PBE+D3(BJ) run on 1T-SnS2 finished: formation energy = -0.5 eV/atom; vs measured: formation enthalpy = -167.4 kJ/mol (298 K)